DFT results

Ca₃CuGa₃Si₂ (space group P6̄2m, hexagonal) / r2SCAN meta-GGA / interband imaginary permittivity ε″ at 3 eV: 15 / interband imaginary permittivity ε″ at 5 eV: 5.9